DFT results

Ti6PdN (space group P-1) | r2SCAN | nearest neighbours (Ti–N): 2.01 Å | nearest neighbours (Ti–Pd): 2.54 Å